T′-samarium cuprate (#139) by r2SCAN (remark: 4f levels left out) → energy above the convex hull 0.0 meV/atom, mass per unit volume 7.77 g/cm^3, total magnetic moment without the 4f contribution 0.00 μB per formula unit
Ag2MgGeSe4 (#82) by HSE06 + spin-orbit coupling → ratio of a-axis electrical conductivity to relaxation time at 900 K without doping 0.00040 ×10¹⁸ per Ω m s, conductivity-to-relaxation-time ratio (undoped, c direction, 900 K) 0.00041 ×10¹⁸ per Ω m s
InGe2NbO8 (#119) by r2SCAN → maximum longitudinal piezoelectric stress coefficient 0.91 C m⁻², largest longitudinal piezoelectric modulus d 5.8 pC/N, maximum shear piezoelectric coefficient d 14.6 pC/N, magnitude of the hydrostatic piezoelectric coefficient dh 0.0 pC/N, longitudinal piezoelectric g constant maximised over direction 37.2 mV m/N, largest electromechanical coupling k_t² 1.6 %
LaVO3 (P21/c) by r2SCAN+U (remark: without LO-TO splitting) → top zone-centre optical mode 676 1/cm
MgSeO3 (magnesium selenite) (#62), T/K = 300 by r2SCAN → κL along a 6.3 W m⁻¹ K⁻¹, κph ∥ b 6.2 W m⁻¹ K⁻¹, κL along c 6.0 W m⁻¹ K⁻¹
K2S2O5 (#11) by r2SCAN → u_rms(K) along a at 298 K 0.147 Å, root-mean-square displacement of potassium atoms along b at 298 K 0.143 Å, rms displacement of K along c at 298 K 0.163 Å, u_rms(S) along a at 298 K 0.129 Å, root-mean-square displacement of sulfur atoms along b at 298 K 0.142 Å, rms displacement of S along c at 298 K 0.145 Å
Ba4FeRuO8 (#65), T/K = 300 by r2SCAN+U → lattice thermal conductivity 5.0 W m⁻¹ K⁻¹, isotope-pure lattice thermal conductivity (LTC) 5.0 W m⁻¹ K⁻¹, phonon thermal conductivity κph in grains of size 100 nm 3.2 W m⁻¹ K⁻¹, lattice thermal diffusivity (D_lat) 2.2 mm²/s, constant-volume heat capacity 2.28 MJ/(m³ K), mode-heat-capacity-weighted average anharmonic linewidth as a percentage of frequency 2.4
CsSnF3 (cesium tin fluoride) (#62), holes by r2SCAN + spin-orbit coupling → thermoelectric power at 300 K and a carrier density of 1e+18 cm⁻³ 656 μV K⁻¹, thermoelectric power at 300 K and a carrier density of 1e+19 cm⁻³ 458 μV K⁻¹, thermoelectric power at 300 K and a carrier density of 1e+20 cm⁻³ 263 μV K⁻¹, thermoelectric power at 300 K and a carrier density of 1e+21 cm⁻³ 96 μV K⁻¹
NbMoNi6 (#25) by r2SCAN → resistivity at 300 K with current parallel to a 42 μΩ-cm, ρb(300 K) 15 μΩ-cm, ρc(300 K) 69 μΩ-cm
In3GeO6 (#36), T/K = 300 by r2SCAN → phonon frequency below which 50% of the heat is carried for a grain size of 100 nm 61 1/cm, phonon frequency below which 90% of the heat is carried for a grain size of 100 nm 178 1/cm
defect chalcopyrite manganese thiogallate, T/K = 600 by r2SCAN → cutoff frequency for 50% of the phonon heat transport 48 1/cm, cutoff frequency for 90% of the phonon heat transport 83 1/cm
PuTe2 (plutonium ditelluride) (#129) by PBEsol → current-weighted carrier mean free path ℓ (300 K) 8.0 nm, current polarization (j_maj − j_min)/(j_maj + j_min) -78 %